We ran r2SCAN meta-GGA on NiRuCaSi2 in I-4m2, #119 and found that its volume is 15.9 Å³/atom.
We ran r2SCAN meta-GGA on AlIn3N3Sb in R3m, #160 and found that its volume is 18.2 Å³/atom.